DFT results

Mo (110), bare, reaction SiH3(NiPr2) → SiH2(NiPr2)* + H* (SiH3(NiPr2) = (diisopropylamino)silane) at a full inhibitor layer of (dimethylamino)trimethylsilane (bound by SiMe3(NMe2) → SiC5H14N* + ½ H2; 2.0 per nm²), 1.54 nm² cell, gas at 10 Pa by transition-state theory on r²SCAN+rVV10 (remark: not checked against measurements; an upper limit; the inhibitors move aside, over an unknown barrier; with estimated vibrations) -> log10 of the reactive sticking probability at 250 °C 0.0